Computed values

We ran r²SCAN on In2WO6 (space group P2_12_12_1) and found that its nearest-neighbour bond length d(W–O) is 1.89 Å and its nearest-neighbour bond length d(In–O) is 2.07 Å.

When Cs2InAcBr6 (space group P21/c) is calculated with r²SCAN+rVV10, the nearest-neighbour bond length d(Ac–Br) is 3.02 Å, the nearest-neighbour bond length d(In–Br) is 3.19 Å and the nearest-neighbour bond length d(Cs–Br) is 3.61 Å.

When La2AgIn (space group P4/mmm) is calculated with r²SCAN, the nearest-neighbour bond length d(La–Ag) is 3.32 Å and the nearest-neighbour bond length d(La–In) is 3.42 Å.

We ran r²SCAN+U on HgZnNiF6 (space group P-31c) and found that its nearest-neighbour bond length d(Ni–F) is 2.00 Å, its nearest-neighbour bond length d(Zn–F) is 2.03 Å and its nearest-neighbour bond length d(Hg–F) is 2.32 Å.